DFT results

## tetragonal Pt₅NiAs (P4/mmm, no. 123)
DFT-PBEsol results
enthalpy of formation: -0.10 eV atom⁻¹